We ran DFT (r2SCAN) on orthorhombic K₂BC₃N₃ in Fdd2 and found that its calculated energy band gap is 2.74 eV.
We ran HSEsol on monoclinic PtPS in P2₁/c and found that its calculated energy band gap is 1.47 eV.